Calculated properties

## WSCl4 in P-1
DFT (r2SCAN) results
calculated band gap: 2.06 eV

## NaAgZnSiTe₄ in I4̄, tetragonal
HISS results
calculated band gap: 2.57 eV

## LiSb₃O₄I₂ in Amm2, orthorhombic
DD-RSH-CAM results
calculated band gap: 2.35 eV

## HfRu₂P₂ in I4/mmm, tetragonal
AM05 results
calculated band gap: 0.00 eV

## TaSi3C4 in P3m1
GFN1-xTB (tight binding) results
calculated band gap: 0.00 eV

## GeSi₅N₈ in F4̄3m, cubic, at 6 GPa
GW (G0W0@r²SCAN) results
calculated band gap: 5.22 eV

## CsKScBiTe₄ in P2/m, monoclinic
hybrid DFT (HSE06) results
calculated band gap: 1.97 eV

## IrPtSn₄ in P4/mmm, tetragonal, -0.8% biaxial strain in the (001) plane
r²SCAN+SOC results
calculated band gap: 0.00 eV